Computed values

According to r2SCAN+rVV10, La3Bi5O8I4Cl4 (P4mm) has a net magnetic moment μ of 0.00 μB per atom.